crystal  case  method  remark  result
O-covered TiN(111) (1 ML O in the sites the next N layer would occupy), 1/3 of the O carrying H  reaction C5H13O3Si* + H2O → C5H14O3Si + OH* at a full inhibitor layer of trimethoxy(propyl)silane (bound by Si(nPr)(OMe)3 + H* → SiC5H13O2* + CH4O; 1.8 per nm²), A = 1.62 nm², P = 10 Pa  transition-state theory on optB88-vdW//r2SCAN+rVV10  r2SCAN+rVV10 missed its lab check on layers' densities and losses; a higher saddle may lie on the way  Arrhenius activation energy of the reaction from the adsorbed state at 250 °C 2.48 eV; log10 of the forward rate constant from the adsorbed state (s⁻¹) at 250 °C -11.6; log10(k_−1/s⁻¹) for the reverse step at 250 °C -9.4; log10 of the reaction probability at 250 °C -21.2
amorphous HfO$_{2}$ surface bearing 6.7 OH groups per nm²  reaction O-H* + Hf(NMe2)4 → O-Hf(NMe2)3* + HNMe2 (Hf(NMe2)4 = tetrakis(dimethylamido)hafnium) at a full inhibitor layer of (dimethylamino)dimethyl(3,3,3-trifluoropropyl)silane (bound by SiMe2(C2H4CF3)(NMe2) + H* → SiC5H10F3* + C2H7N; 1.7 per nm²), less one molecule per cell,, A = 1.19 nm², P = 10 Pa  transition-state theory on optB88-vdW//r2SCAN+rVV10  not checked against measurements; from a constrained structure, not a true saddle; one patch of a glass that a learned potential made; the true top may be higher; with estimated vibrations  log10 of the forward rate constant from the adsorbed state (s⁻¹) at 250 °C 9.4; log10 of the reaction probability at 250 °C -0.4
bare Mo(110)  MoO2Cl2 adsorbed on a full inhibitor layer of benzenethiol (bound by PhSH → C6H5S* + ½ H2; 2.0 per nm²), 1.54 nm² cell  transition-state theory on r2SCAN+rVV10  not checked against measurements; the inhibitors move aside, over an unknown barrier; with estimated vibrations  Arrhenius activation energy for molecular desorption (400 °C) 2.21 eV; log10 of the frequency factor for molecular desorption in s⁻¹ at 400 °C 18.2; log10 k$_{des}$ (k$_{des}$ in s⁻¹) for desorption of the intact molecule at 250 °C -3.2; log10 k$_{des}$ (k$_{des}$ in s⁻¹) for desorption of the intact molecule at 400 °C 1.6; log10 k$_{des}$ (k$_{des}$ in s⁻¹) for desorption of the intact molecule at 550 °C 4.6
clean (0001) facet of Ru  bis(ethylcyclopentadienyl)ruthenium adsorbed on a full inhibitor layer of butyl(dimethylamino)dimethylsilane (bound by SiMe2(nBu)(NMe2) → SiC8H20N* + ½ H2; 1.9 per nm²), cell footprint 1.57 nm²  transition-state theory on rev-vdW-DF2//r2SCAN+rVV10  not checked against measurements; with estimated vibrations  Arrhenius activation energy for molecular desorption (250 °C) 0.54 eV; log10 k$_{des}$ (k$_{des}$ in s⁻¹) for desorption of the intact molecule at 150 °C 11.7; log10 k$_{des}$ (k$_{des}$ in s⁻¹) for desorption of the intact molecule at 250 °C 13.0
β-Si3N4(0001) with 6.0 OH and 6.0 NH per nm², carrying the product of Ru(chd)(CO)3 → Ru(chd)(CO)2* + CO  reaction Ru(chd)(CO)2* + H2 → Ru(chd)(CO)2(H2) (which leaves the surface), 1.50 nm² cell  r2SCAN+rVV10  not checked against measurements; the reference surface relaxed to a lower form; the slab has a lower form  E$_{a}$ from the adsorbed state 0.42 eV; apparent activation energy relative to the separated reactants 0.34 eV; energy of the adsorbed products relative to the separated reactants -0.27 eV; reaction energy including product desorption, relative to the separated reactants 0.34 eV; by-product desorption energy 0.61 eV
H-passivated Ge(100)-2×1 with each dimer atom bonded to one H  reaction MoF6 → MoF5* + F*, cell footprint 1.28 nm²  HSE06-D3(BJ)//r2SCAN+rVV10  r2SCAN+rVV10 missed its lab check on barriers; a structure isn't fully relaxed; its electronic state is in doubt  apparent activation energy relative to the separated reactants 0.73 eV
clean (110) facet of W  reaction Hf(MeCp)2Me2 → C14H19Hf* + H* (by C-H scission; Hf(MeCp)2Me2 = dimethylbis(methylcyclopentadienyl)hafnium) at a full inhibitor layer of aniline (bound by aniline → C6H6N* + ½ H2; 2.7 per nm²), A = 1.48 nm², P = 10 Pa  transition-state theory on r2SCAN+rVV10  not checked against measurements; assumes that the H is carried off; with estimated vibrations  common logarithm of the net per-site reaction rate in s⁻¹ at 150 °C, competition from other reactions ignored -5.0; common logarithm of the net per-site reaction rate in s⁻¹ at 250 °C, competition from other reactions ignored -4.7; common logarithm of the net per-site reaction rate in s⁻¹ at 350 °C, competition from other reactions ignored -4.4
bare amorphous Al2O3  reaction Ru(PhEt)(Et-chd) → Ru(PhEt)* + Et-chd (Ru(PhEt)(Et-chd) = (1-ethyl-1,4-cyclohexadiene)(ethylbenzene)ruthenium), 1.11 nm² cell  r2SCAN+rVV10  one patch of a glass that a learned potential made  Ru–O bond length of the newly formed bond in the product 2.16 Å
amorphous SiO$_{2}$ surface bearing 4.1 OH groups per nm²  reaction O-H* + Ru(acac)3 → O-Ru(acac)2* + Hacac (Ru(acac)3 = tris(acetylacetonato)ruthenium) at a full inhibitor layer of (dimethylamino)trimethylsilane (bound by SiMe3(NMe2) + H* → SiC3H9* + C2H7N; 2.8 per nm²), less one molecule per cell,, A = 1.45 nm², P = 10 Pa  transition-state theory on optB88-vdW//r2SCAN+rVV10  not checked against measurements; crowded by its periodic images; from a constrained structure, not a true saddle; one patch of a glass that a learned potential made; the slab has a lower form; the top may be a constrained point on the way into the layer; with estimated vibrations  log10 of the forward rate constant from the adsorbed state (s⁻¹) at 250 °C -5.5
clean (111) facet of Cu  bis(ethylcyclopentadienyl)ruthenium adsorbed on a full inhibitor layer of octylphosphonic acid (bound by OctPO3H2 → PC8H18O3* + ½ H2; 5.4 per nm²), less one molecule per cell,, cell footprint 1.48 nm²  transition-state theory on optB88-vdW//r2SCAN+rVV10  not checked against measurements; the reference layer relaxed to a lower form; with estimated vibrations  log10 k$_{des}$ (k$_{des}$ in s⁻¹) for desorption of the intact molecule at 150 °C 11.8
OH-terminated hexagonal La$_{2}$O$_{3}$(0001) at a coverage of 10.0 OH nm⁻²  reaction O-H* + HfCl4 → O-HfCl3* + HCl at a full inhibitor layer of aniline (bound by aniline + OH* → C6H6N* + H2O; 3.3 per nm²), cell footprint 1.20 nm²  HSE06-D3(BJ)//r2SCAN+rVV10  not checked against measurements; from a constrained structure, not a true saddle; the slab has a lower form; the surface has many forms, and lower ones may exist  apparent activation energy relative to the separated reactants 0.44 eV; E$_{a}$ from the adsorbed state 1.29 eV; ΔE$_{TS}$ = E$_{TS}$(with inhibitor) − E$_{TS}$(without inhibitor), best site on each surface 3.18 eV
Si(100)-(2×1), with one NH2 and one H on each dimer, and every NH2 on the same side of the row  reaction MoCl5 → MoCl5* (in which the surface's Si-Si bond parts), 1.18 nm² cell  rev-vdW-DF2//r2SCAN+rVV10  r2SCAN+rVV10 missed its lab check on barriers; includes a rearrangement of the surface; the adsorbed molecule has a nearly broken bond  E$_{a}$ from the adsorbed state 1.52 eV